compound & space group & method & result \\
\hline
Y4Ca2Te5Cl2 & R-3m & r2SCAN+rVV10 & smallest principal plasma frequency ħω_p 0.13 eV; ω_p,mid/ω_p,max (principal values) 1; planar-surface α_s 55 %; visible light transmittance of a film 200 nm thick 5 %; localized surface plasmon resonance quality factor −ε_1/ε_2 at 555 nm 0.00; R at 555 nm 13 % \\
Sc3NaS4 & R-3m & r2SCAN+rVV10 & smallest principal plasma frequency ħω_p 1.12 eV; ω_p,mid/ω_p,max (principal values) 1; planar-surface α_s 51 %; visible light transmittance of a film 10 nm thick 89 %; localized surface plasmon resonance quality factor −ε_1/ε_2 at 633 nm 0.21; R at 633 nm 24 % \\
Ta7Ca6N14 & R-3 & r²SCAN & smallest principal plasma frequency ħω_p 2.73 eV; ω_p,mid/ω_p,max (principal values) 1; planar-surface α_s 57 %; visible light transmittance of a film 200 nm thick 10 %; localized surface plasmon resonance quality factor −ε_1/ε_2 at 555 nm 0.00; R at 555 nm 21 % \\
Ba2SnSbO6 & Fm-3m & r2SCAN+rVV10 & smallest principal plasma frequency ħω_p 3.67 eV; ω_p,mid/ω_p,max (principal values) 1; planar-surface α_s 59 %; visible light transmittance of a film 10 nm thick 95 %; localized surface plasmon resonance quality factor −ε_1/ε_2 at 633 nm 0.00; R at 633 nm 9 % \\
Sr3Ag8TiNb3O13 & P4/nmm & r2SCAN+rVV10 & smallest principal plasma frequency ħω_p 0.01 eV; ω_p,mid/ω_p,max (principal values) 1; planar-surface α_s 46 %; visible light transmittance of a film 10 nm thick 84 %; localized surface plasmon resonance quality factor −ε_1/ε_2 at 633 nm 1.06; R at 633 nm 53 % \\
SnBi2PbBa4O12 & R3 & r²SCAN & smallest principal plasma frequency ħω_p 1.45 eV; ω_p,mid/ω_p,max (principal values) 1; planar-surface α_s 77 %; visible light transmittance of a film 200 nm thick 8 %; localized surface plasmon resonance quality factor −ε_1/ε_2 at 555 nm 0.00; R at 555 nm 13 % \\
In5SnO8 & F-43m & r2SCAN+rVV10 & smallest principal plasma frequency ħω_p 2.00 eV; ω_p,mid/ω_p,max (principal values) 1; planar-surface α_s 75 %; visible light transmittance of a film 200 nm thick 1 %; localized surface plasmon resonance quality factor −ε_1/ε_2 at 555 nm 0.00; R at 555 nm 29 % \\
YCa3O4 & R-3m & r²SCAN & smallest principal plasma frequency ħω_p 0.50 eV; ω_p,mid/ω_p,max (principal values) 1; planar-surface α_s 49 %; visible light transmittance of a film 10 nm thick 92 %; localized surface plasmon resonance quality factor −ε_1/ε_2 at 633 nm 2.31; R at 633 nm 71 % \\
D03 AlCu3 & - & r²SCAN & smallest principal plasma frequency ħω_p 9.29 eV; ω_p,mid/ω_p,max (principal values) 1; planar-surface α_s 18 %; visible light transmittance of a film 200 nm thick 0.00 %; localized surface plasmon resonance quality factor −ε_1/ε_2 at 555 nm 6.41; R at 555 nm 90 % \\
Y2HfN3 & C2/m & r²SCAN & smallest principal plasma frequency ħω_p 5.18 eV; ω_p,mid/ω_p,max (principal values) 0.98; planar-surface α_s 40 %; visible light transmittance of a film 10 nm thick 94 %; localized surface plasmon resonance quality factor −ε_1/ε_2 at 633 nm 1.73; R at 633 nm 60 % \\